KRhGeS4 (space group Imma)
functional: SCAN
remark: doubtful: it includes the strain energy of another functional's geometry
ΔE_f: -0.58 eV atom⁻¹

Si6H16O4P2 (space group P-1)
functional: HSE06+D3(BJ)
remark: doubtful: it includes the strain energy of another functional's geometry
ΔE_f: -0.49 eV atom⁻¹

HfTi3WC5 (space group R3m)
functional: PET-OMat-S (machine-learned potential)
ΔE_f: -0.72 eV atom⁻¹

BaZnInGa2 (space group Imm2)
functional: HSE06
ΔE_f: -0.42 eV atom⁻¹

ScMo2AlIn3 (space group Cm)
functional: PET-OMat-S (machine-learned potential)
ΔE_f: 0.00 eV atom⁻¹

carbon tetraiodide (CI4) (space group Fdd2)
functional: PBEsol+D3
ΔE_f: 0.13 eV atom⁻¹

nitrosyl chloride (NOCl) (space group Pnma)
functional: HSE06+D3(BJ)
ΔE_f: 0.05 eV atom⁻¹

T′-phase lanthanum cuprate
functional: r2SCAN-L
ΔE_f: -2.85 eV atom⁻¹

B2Al5As4Sb3 (space group R3m)
functional: PBEsol
ΔE_f: 0.03 eV atom⁻¹

BaPb3O4 (space group Cmmm)
functional: HSE06
remark: doubtful: it includes the strain energy of another functional's geometry
ΔE_f: -1.27 eV atom⁻¹

PbCd3SeTe3 (space group Pmm2)
functional: LDA
remark: doubtful: it includes the strain energy of another functional's geometry
ΔE_f: -0.28 eV atom⁻¹

PtC2O4 (space group P21/c)
functional: LDA
remark: doubtful: it includes the strain energy of another functional's geometry
ΔE_f: -0.98 eV atom⁻¹

PtCd2Ag2 (space group Cm)
functional: PET-OMAD-S (machine-learned potential)
ΔE_f: -0.14 eV atom⁻¹

MgScPdNi (space group F-43m)
functional: WC
ΔE_f: -0.58 eV atom⁻¹

Sc2SnSb (space group Cmcm)
functional: PBEsol
ΔE_f: -0.83 eV atom⁻¹

Ta4As5 (space group I4/m)
functional: SOGGA
remark: doubtful: it includes the strain energy of another functional's geometry
ΔE_f: -0.26 eV atom⁻¹